Simulation summary

encounter complex of TiF₄ and (CH₃)₂NNH₂ in the gas-phase protolysis yielding Ti(CH₃N(CH₃)NH)F₃ and HF, S = 0 / ωB97X-D3(BJ) / titanium–fluorine distance for the bond that the reaction cleaves: 1.78 Å / Mayer bond order of the Ti–F bond broken in the reaction: 0.86 / hydrogen–nitrogen distance for the bond that the reaction cleaves: 1.02 Å / Mayer bond order of the H–N bond broken in the reaction: 0.98 / d(Ti–N) for the bond formed by the reaction: 2.32 Å / Mayer bond index of the Ti-N bond that the reaction creates: 0.37
gaseous TiF2Cl⁻, triplet, anion of: chlorodifluorotitanium / ωB97X-D3(BJ) (remark: a ground state's spin is unsure) / distance from central Ti to ligand F: 1.871 Å / d(Ti–Cl): 2.389 Å / ∠Cl–Ti–F: 115 deg / F–Ti–F angle: 129 deg